Calculated properties

Pd4GeSi [P-6] by PBEsol → mean density of states in a window of roughly ±0.4 eV centred on EF 0.237 states/eV per atom